CuInSe2 (C2/m)
functional: r2SCAN+rVV10
total magnetic moment per atom: 0.00 μ_B/atom

Y6NiPt7 (R-3)
functional: r2SCAN meta-GGA
total magnetic moment per atom: 0.00 μ_B/atom

Hf4TaCu3Tl (Cmcm)
functional: r2SCAN meta-GGA
total magnetic moment per atom: 0.00 μ_B/atom

Sr3Al3TaSi2O14 (P321)
functional: r2SCAN meta-GGA
total magnetic moment per atom: 0.00 μ_B/atom